First-principles data

LiTh2I3 in I4/mmm was studied in r2SCAN+rVV10, where its heat of formation equals -0.9 eV/atom.